Simulation summary

[r²SCAN] Ti₂Nb₅Mo₄ (I4/mmm): shear modulus of elasticity = 19 GPa, E-modulus = 55 GPa
[r²SCAN] Mn₃Al₂B₂ (Cmmm): shear modulus of elasticity = 99 GPa, E-modulus = 232 GPa
[GGA-PBEsol] Sr2SnBi2 (Immm): shear modulus of elasticity = 21 GPa, E-modulus = 53 GPa
[r²SCAN] Y3Si5 (P-62c): shear modulus of elasticity = 65 GPa, E-modulus = 156 GPa
[r²SCAN] NaTbO₂ (I4₁/amd): shear modulus of elasticity = 62 GPa, E-modulus = 156 GPa
[r²SCAN] Ba₃Nb₅O₁₅ (P4/mbm): shear modulus of elasticity = 99 GPa, E-modulus = 249 GPa
[r²SCAN+U] ZrVO₃ (R3c): shear modulus of elasticity = 70 GPa, E-modulus = 185 GPa
[r²SCAN+rVV10] AuGaTeSe (Cc): shear modulus of elasticity = 15 GPa, E-modulus = 40 GPa
[r²SCAN+rVV10] MgZrBi (P4/nmm): shear modulus of elasticity = 38 GPa, E-modulus = 97 GPa
[r²SCAN] Ho₂SbO₂ (I4/mmm): shear modulus of elasticity = 38 GPa, E-modulus = 100 GPa
[r²SCAN+U] Li4Ni3Sn(PO4)4 (Pm): shear modulus of elasticity = 42 GPa, E-modulus = 108 GPa
[r²SCAN] Zr6MnZn5 (P4/mmm): shear modulus of elasticity = 45 GPa, E-modulus = 117 GPa